Computed values

1. a Ge dangling bond (backed by three O) with P in place of the Ge near the interface of GeO2 on Ge(001), 3.6 Å into the amorphous GeO2 from interface 2: HISS (remark: one site in one model; a nearby site is lower; a lower state of another sort isn't counted; not checked against measurements) passivation reaction energy (negative if exothermic) exchanging atoms with black P and Ge (Fermi level at mid-gap of Ge) -1.74 eV